Simulation summary

When CdSnS2 (Pnma) is calculated with DFT-r2SCAN, the formation energy is -0.61 eV per atom.
When AlGaO3 (No. 12) is calculated with DFT-r2SCAN, the formation energy is -2.69 eV per atom.